Crystal; Space group; Case; Functional; Result
Ba2SrBr6; P-62m, hexagonal; -; DFT (PBEsol); "lowest q = 0 optical phonon frequency ν_opt (minus sign if imaginary) 50.74 cm-1; mean high-frequency relative permittivity 3.934; static refractive index n(0) averaged over directions 1.984; birefringence (ne − no) -0.041"
Sc2InAlN4; Cmmm, orthorhombic; -; DFT (LDA); lowest q = 0 optical phonon frequency ν_opt (minus sign if imaginary) 139.1 cm-1
metacinnabar (HgS); -; uniaxially strained by -0.5% along [001]; BLYP; lowest q = 0 optical phonon frequency ν_opt (minus sign if imaginary) 133.5 cm-1
Ba2MgCd3Ge4; C222, orthorhombic; (001)-plane biaxial strain: +1%, cell clamped out of plane; DFT (PBEsol); lowest q = 0 optical phonon frequency ν_opt (minus sign if imaginary) 30.32 cm-1
δ-GaSe; -; uniaxially strained by +1% along [1-100]; PET-OMat-S+D3(BJ) (machine-learned potential); lowest q = 0 optical phonon frequency ν_opt (minus sign if imaginary) 12.40 cm-1
Ta2W2Mo; I4mm, tetragonal; -; PET-OMAD-S (machine-learned potential); lowest q = 0 optical phonon frequency ν_opt (minus sign if imaginary) 91.54 cm-1
Sc2Cu2C; R-3m, rhombohedral; -; DFT (PBEsol); lowest q = 0 optical phonon frequency ν_opt (minus sign if imaginary) 91.84 cm-1
Al5P2As2Sb; R3m, rhombohedral; -; DFT (r2SCAN); lowest q = 0 optical phonon frequency ν_opt (minus sign if imaginary) 48.60 cm-1